Simulation summary

Q: What does r²SCAN give for Cu2LiO2 (Cmmm) (remark: the magnetic order is undecided)?
A: The total magnetic moment per atom is 0.0 μ_B/atom.

Task: estimate the GGA-PBE result for CrMnF5 (C2/c).
Answer: total magnetic moment per atom 0.0 μ_B/atom

Q: What does r²SCAN give for CuLi4Cl5 (P2/m)?
A: The total magnetic moment per atom is 0.0 μ_B/atom.

Task: estimate the r²SCAN result for CaTa2O6 (R32).
Answer: total magnetic moment per atom 0.0 μ_B/atom

Task: estimate the r²SCAN result for Sc5FeSb3 (P63/mcm).
Answer: total magnetic moment per atom 0.0 μ_B/atom

Task: estimate the r²SCAN+U result for ScCeCa2O5 (Cmcm) (remark: the magnetic order is undecided).
Answer: total magnetic moment per atom 0.1 μ_B/atom

Task: estimate the GGA-PBE result for Ga2PtRh (Fm-3m).
Answer: total magnetic moment per atom 0.0 μ_B/atom

Task: estimate the r²SCAN+U result for AlMnCa2O5 (Ima2).
Answer: total magnetic moment per atom 0.4 μ_B/atom

Q: What does r²SCAN give for AgRhDy2 (P4/mmm) (remark: 4f moments left out)?
A: The total magnetic moment per atom is 0.0 μ_B/atom.

Q: What does HSE06+D3 give for VO (P6_3/mmc)?
A: The total magnetic moment per atom is 0.0 μ_B/atom.

Q: What does r²SCAN+rVV10 give for WTeSe (P6_3mc)?
A: The total magnetic moment per atom is 0.0 μ_B/atom.

Q: What does HSE give for K3NaO2 (R-3m)?
A: The total magnetic moment per atom is 0.0 μ_B/atom.

Task: estimate the r²SCAN result for Al16Pd7Hf6 (Fm-3m).
Answer: total magnetic moment per atom 0.0 μ_B/atom

Task: estimate the LAK result for AlNa3P2 (Ibam).
Answer: total magnetic moment per atom 0.0 μ_B/atom

Q: What does r²SCAN+rVV10 give for spinel In2CdO4 (Fd-3m)?
A: The total magnetic moment per atom is 0.0 μ_B/atom.

Task: estimate the GGA-PBE result for TiMgBaO4 (Cc).
Answer: total magnetic moment per atom 0.0 μ_B/atom

Task: estimate the r²SCAN+rVV10 result for Al(OH)F2·H2O (P-1).
Answer: total magnetic moment per atom 0.0 μ_B/atom

Task: estimate the r²SCAN+rVV10 result for RhAs (F-43m).
Answer: total magnetic moment per atom 0.0 μ_B/atom

Task: estimate the r²SCAN+U result for Sn5Mn3Li6O16 (Pc) (remark: the magnetic order is undecided).
Answer: total magnetic moment per atom 0.0 μ_B/atom

Task: estimate the r²SCAN+rVV10 result for Ni2KP2 (I4/mmm).
Answer: total magnetic moment per atom 0.0 μ_B/atom

Task: estimate the r²SCAN result for BiNiGd (F-43m).
Answer: total magnetic moment per atom 0.0 μ_B/atom

Task: estimate the DFT-LDA result for Ga6Zn7 (R-3).
Answer: total magnetic moment per atom 0.0 μ_B/atom

Task: estimate the r²SCAN result for W6FeP2 (P-4m2).
Answer: total magnetic moment per atom 0.0 μ_B/atom

Task: estimate the r²SCAN result for Sn2Zn2AsP3 (R3m).
Answer: total magnetic moment per atom 0.0 μ_B/atom

Q: What does r²SCAN+U give for MnBaAsF (P4/nmm)?
A: The total magnetic moment per atom is 0.0 μ_B/atom.

Task: estimate the HSE result for BaAg2PbS4 (I222).
Answer: total magnetic moment per atom 0.0 μ_B/atom

Q: What does r²SCAN give for SiH4 (P2_1/c)?
A: The total magnetic moment per atom is 0.0 μ_B/atom.

Task: estimate the r²SCAN+U result for RuTiO4 (I4_1/a).
Answer: total magnetic moment per atom 0.0 μ_B/atom

Q: What does HSE give for BaGeH3 (C2/m)?
A: The total magnetic moment per atom is 0.0 μ_B/atom.

Q: What does HSE give for RbBF4 (I-4)?
A: The total magnetic moment per atom is 0.0 μ_B/atom.

Task: estimate the r²SCAN result for LaNi4CuH6 (P3m1).
Answer: total magnetic moment per atom 0.0 μ_B/atom

Task: estimate the r²SCAN+rVV10 result for VPS3 (C2/m).
Answer: total magnetic moment per atom 0.0 μ_B/atom